Computed values

Tin replacing niobium (Sn_Nb) in B-niobium pentoxide was studied in HSE06, where its magnitude of the Sn displacement from its lattice site for defect charge +1 equals 0.17 Å.